DFT results

Compound	System	Functional	Remark	Result
polar orthorhombic (Pca21) ZrO2 with C on 3.12% of the cation sites	stress-free, one quasi-random Zr31CO64 cell, single domain, axis 1 the long one and 3 along the polarization as counted from fluorite	r2SCAN	not checked against measurements	piezoelectric modulus e33 -1.11 C/m²; piezoelectric modulus e31 -1.71 C/m²; piezoelectric modulus e32 -1.64 C/m²; piezoelectric modulus e15 -0.28 C/m²; piezoelectric modulus e24 0.60 C/m²
wurtzite Al0.75Sc0.25N with La on 8.33% of the cation sites	(0001) film at -1% biaxial strain, one quasi-random Al32Sc12La4N48 cell, single domain	r²SCAN+rVV10	not checked against measurements	piezoelectric modulus e33 2.08 C/m²; piezoelectric modulus e31 -0.68 C/m²; piezoelectric modulus e15 -0.52 C/m²; substrate-clamped piezoelectric coefficient (e31,f) -1.67 C/m²
wurtzite-structure AlN containing 12.5 at.% calcium and 12.5 at.% tin relative to total cations	0 GPa, Al36Ca6Sn6N48 quasirandom supercell, single configuration, one polar domain	PBEsol	not checked against measurements	piezoelectric modulus e33 1.57 C/m²; piezoelectric modulus e31 -0.64 C/m²; piezoelectric modulus e15 -0.38 C/m²; substrate-clamped piezoelectric coefficient (e31,f) -1.25 C/m²
wurtzite-type GaN with gadolinium substituted on 33.3% of the cation sites	(0001) layer biaxially strained by +2%, one quasi-random Ga32Gd16N48 structure, one polar domain	r²SCAN+rVV10	not checked against measurements	piezoelectric modulus e33 1.91 C/m²; piezoelectric modulus e31 -0.55 C/m²; piezoelectric modulus e15 -0.24 C/m²; substrate-clamped piezoelectric coefficient (e31,f) -1.51 C/m²
polar o-HfO2 with 6.25% of the cations replaced by Si	one Hf30Si2O64 quasi-random supercell as a single-domain (111) film, equibiaxial strain of +2%, Voigt axes set with 1 on the long axis and 3 on the polarization vector counted from the fluorite structure	LDA	not checked against measurements	piezoelectric modulus e33 -2.29 C/m²; piezoelectric modulus e31 -3.24 C/m²; piezoelectric modulus e32 -2.02 C/m²; piezoelectric modulus e15 -0.71 C/m²; piezoelectric modulus e24 0.88 C/m²
polar orthorhombic (Pca21) HfO2 with Al on 12.5% of the cation sites, Ti on 6.25% of the cation sites and compensating vacancies on 3.12% of the O sites	stress-free, one quasi-random Hf26Al4Ti2O62 cell, single domain, axis 1 the long one and 3 along the polarization as counted from fluorite	PBEsol	not checked against measurements; the polar phase is strongly distorted	piezoelectric modulus e33 -2.31 C/m²; piezoelectric modulus e31 -2.20 C/m²; piezoelectric modulus e32 -1.83 C/m²; piezoelectric modulus e15 -0.28 C/m²; piezoelectric modulus e24 0.64 C/m²
wurtzite AlN with Sc on 16.7% of the cation sites	(0001) film at +3% biaxial strain, one quasi-random Al40Sc8N48 cell, single domain	r2SCAN	not checked against measurements	piezoelectric modulus e33 2.78 C/m²; piezoelectric modulus e31 -0.53 C/m²; piezoelectric modulus e15 -0.08 C/m²; substrate-clamped piezoelectric coefficient (e31,f) -2.09 C/m²
polar orthorhombic HfO2 (space group Pca2_1) with 6.25% of the cations replaced by In and 6.25% by Ta	σ = 0, Hf28In2Ta2O64 SQS (one configuration), monodomain, direction 1 = longest axis, direction 3 = +P defined from the fluorite structure	PBEsol	not checked against measurements	piezoelectric modulus e33 -1.37 C/m²; piezoelectric modulus e31 -1.80 C/m²; piezoelectric modulus e32 -1.39 C/m²; piezoelectric modulus e15 -0.25 C/m²; piezoelectric modulus e24 0.67 C/m²
ZrO2 (polar orthorhombic, Pca2_1) co-doped with Gd on 6.25% and Ga on 6.25% of cation sites, with charge-compensating vacancies on 3.12% of the O sublattice	σ = 0, Zr28Gd2Ga2O62 SQS (one configuration), monodomain, direction 1 = longest axis, direction 3 = +P defined from the fluorite structure	r²SCAN+rVV10	not checked against measurements; functionals disagree widely	piezoelectric modulus e33 -0.99 C/m²
Hf0.5Zr0.5O2:Mg (Pca2₁, 6.25% cation-site substitution, 3.12% of O sites vacant for charge balance)	σ = 0, Hf15Zr15Mg2O62 SQS (one configuration), monodomain, direction 1 = longest axis, direction 3 = +P defined from the fluorite structure	HSE06	not checked against measurements	piezoelectric modulus e33 -0.70 C/m²; piezoelectric modulus e31 -1.04 C/m²; piezoelectric modulus e32 -1.10 C/m²; piezoelectric modulus e15 -0.07 C/m²; piezoelectric modulus e24 0.60 C/m²
ZrO2 (polar orthorhombic, Pca2_1) co-doped with Gd on 6.25% and Ce on 3.12% of cation sites, with charge-compensating vacancies on 1.56% of the O sublattice	σ = 0, Zr29Gd2CeO63 SQS (one configuration), monodomain, direction 1 = longest axis, direction 3 = +P defined from the fluorite structure	r²SCAN+rVV10	not checked against measurements	piezoelectric modulus e33 -1.51 C/m²; piezoelectric modulus e31 -1.17 C/m²; piezoelectric modulus e32 -1.81 C/m²; piezoelectric modulus e15 -0.12 C/m²; piezoelectric modulus e24 0.74 C/m²
wurtzite-structure GaN containing 8.33 at.% calcium and 8.33 at.% germanium relative to total cations	0 GPa, Ga40Ca4Ge4N48 quasirandom supercell, single configuration, one polar domain	r²SCAN+rVV10	not checked against measurements	piezoelectric modulus e33 0.81 C/m²; piezoelectric modulus e31 -0.41 C/m²; piezoelectric modulus e15 -0.34 C/m²; substrate-clamped piezoelectric coefficient (e31,f) -0.66 C/m²
polar orthorhombic (Pca21) HfO2 with Ba on 3.12% of the cation sites and compensating vacancies on 1.56% of the O sites	(001) film at -1% biaxial strain, one quasi-random Hf31BaO63 cell, single domain, axis 1 the long one and 3 along the polarization as counted from fluorite	r2SCAN	not checked against measurements	piezoelectric modulus e33 -0.98 C/m²; piezoelectric modulus e31 -1.38 C/m²; piezoelectric modulus e32 -1.55 C/m²; piezoelectric modulus e15 -0.19 C/m²; piezoelectric modulus e24 0.61 C/m²
polar orthorhombic (Pca21) Hf0.5Zr0.5O2 with Sn on 6.25% of the cation sites	(001) film at +2% biaxial strain, one quasi-random Hf15Zr15Sn2O64 cell, single domain, axis 1 the long one and 3 along the polarization as counted from fluorite	PBEsol	not checked against measurements	piezoelectric modulus e33 -2.33 C/m²; piezoelectric modulus e31 -3.47 C/m²; piezoelectric modulus e32 -2.12 C/m²; piezoelectric modulus e15 -0.63 C/m²; piezoelectric modulus e24 0.47 C/m²
HfO2:Sr (Pca2₁, 3.12% cation-site substitution, 1.56% of O sites vacant for charge balance)	one Hf31SrO63 quasi-random supercell as a single-domain (001) film, equibiaxial strain of -3%, Voigt axes set with 1 on the long axis and 3 on the polarization vector counted from the fluorite structure	r2SCAN	not checked against measurements; functionals disagree widely	piezoelectric modulus e33 -0.41 C/m²
wz-AlN with O impurities on 6.25% of anion lattice sites, compensated by vacancies on 2.08% of cation lattice sites	(0001) film at -2% biaxial strain, Al47N45O3 cell, single domain	LDA	not checked against measurements	piezoelectric modulus e33 1.26 C/m²; piezoelectric modulus e31 -0.80 C/m²; piezoelectric modulus e15 -0.50 C/m²; substrate-clamped piezoelectric coefficient (e31,f) -1.15 C/m²
polar orthorhombic (Pca21) HfO2 with Mg on 3.12% of the cation sites and compensating vacancies on 1.56% of the O sites	(111) film at -1% biaxial strain, one quasi-random Hf31MgO63 cell, single domain, axis 1 the long one and 3 along the polarization as counted from fluorite	r2SCAN	not checked against measurements	piezoelectric modulus e33 -1.26 C/m²; piezoelectric modulus e31 -1.47 C/m²; piezoelectric modulus e32 -1.40 C/m²; piezoelectric modulus e15 -0.24 C/m²; piezoelectric modulus e24 0.62 C/m²
wurtzite-structure GaN containing 12.5 at.% zinc and 12.5 at.% hafnium relative to total cations	0 GPa, Ga36Zn6Hf6N48 quasirandom supercell, single configuration, one polar domain	LDA	not checked against measurements	piezoelectric modulus e33 1.56 C/m²; piezoelectric modulus e31 -0.60 C/m²; piezoelectric modulus e15 -0.29 C/m²; substrate-clamped piezoelectric coefficient (e31,f) -1.24 C/m²
ZrO2:Lu (Pca2₁, 6.25% cation-site substitution, 1.56% of O sites vacant for charge balance)	one Zr30Lu2O63 quasi-random supercell as a single-domain (001) film, equibiaxial strain of -2%, Voigt axes set with 1 on the long axis and 3 on the polarization vector counted from the fluorite structure	LDA	not checked against measurements; functionals disagree widely	piezoelectric modulus e33 -1.00 C/m²
wurtzite-structure GaN containing 25 at.% beryllium and 25 at.% silicon relative to total cations	0 GPa, Ga24Be12Si12N48 quasirandom supercell, single configuration, one polar domain	r2SCAN	not checked against measurements	piezoelectric modulus e33 0.46 C/m²; piezoelectric modulus e31 -0.18 C/m²; piezoelectric modulus e15 -0.11 C/m²; substrate-clamped piezoelectric coefficient (e31,f) -0.29 C/m²
ZrO2:La (Pca2₁, 6.25% cation-site substitution, 1.56% of O sites vacant for charge balance)	one Zr30La2O63 quasi-random supercell as a single-domain (111) film, equibiaxial strain of +1%, Voigt axes set with 1 on the long axis and 3 on the polarization vector counted from the fluorite structure	PBEsol	not checked against measurements	piezoelectric modulus e33 -1.46 C/m²; piezoelectric modulus e31 -1.86 C/m²; piezoelectric modulus e32 -1.89 C/m²; piezoelectric modulus e15 -0.32 C/m²; piezoelectric modulus e24 0.74 C/m²
wurtzite AlN with Zn on 8.33% of the cation sites and Hf on 8.33% of the cation sites	stress-free, one quasi-random Al40Zn4Hf4N48 cell, single domain	LDA	not checked against measurements	piezoelectric modulus e33 1.93 C/m²; piezoelectric modulus e31 -0.73 C/m²; piezoelectric modulus e15 -0.35 C/m²; substrate-clamped piezoelectric coefficient (e31,f) -1.49 C/m²
Hf0.5Zr0.5O2:La (Pca2₁, 6.25% cation-site substitution, 1.56% of O sites vacant for charge balance)	one Hf15Zr15La2O63 quasi-random supercell as a single-domain (001) film, equibiaxial strain of +1%, Voigt axes set with 1 on the long axis and 3 on the polarization vector counted from the fluorite structure	LDA	not checked against measurements	piezoelectric modulus e33 -1.88 C/m²; piezoelectric modulus e31 -1.59 C/m²; piezoelectric modulus e32 -1.62 C/m²; piezoelectric modulus e15 -0.31 C/m²; piezoelectric modulus e24 0.61 C/m²
Hf0.5Zr0.5O2 (polar orthorhombic, Pca2_1) co-doped with Al on 12.5% and Ti on 6.25% of cation sites, with charge-compensating vacancies on 3.12% of the O sublattice	σ = 0, Hf13Zr13Al4Ti2O62 SQS (one configuration), monodomain, direction 1 = longest axis, direction 3 = +P defined from the fluorite structure	LDA	not checked against measurements; a more distorted form of the stress-free polar phase is lower	piezoelectric modulus e33 -2.00 C/m²; piezoelectric modulus e31 -1.41 C/m²; piezoelectric modulus e32 -0.95 C/m²; piezoelectric modulus e15 -0.27 C/m²; piezoelectric modulus e24 0.51 C/m²